DFT results

Task: estimate the transition-state theory on RPBE with PBEsol's prefactor result for Al/Pt(111) (single adatom, B step, triangular microfacet) (remark: the same calculation in r2SCAN+rVV10 missed its lab check on barriers; the program warned about an electronic state; the prefactor is assumed, and may be tenfold off).
Answer: rate per path of descending the step by exchange (25 °C) 3.5e+07 s⁻¹, rate per path of descending the step by exchange (100 °C) 3.7e+08 s⁻¹, rate per path of descending the step by exchange (250 °C) 5.5e+09 s⁻¹ and rate per path of descending the step by exchange (400 °C) 2.4e+10 s⁻¹